PBEsol on HSE06 geometries run on diamond cubic Si [Fd-3m], C on Si's site next to interstitial C, charge -1, spin 1/2, about C2v symmetry, nucleus: Si with 4 Si at 2.34 to 2.36 Å, 3.43 Å from the atom with the most spin, mean of 4 alike (remark: the isotropic part lacks core polarization) finished: ²⁹Si isotropic hf coupling (Axx + Ayy + Azz)/3 = -27.9 MHz, anisotropic HF interaction constant b for ²⁹Si (defined by A∥ = a + 2b) = -3.30 MHz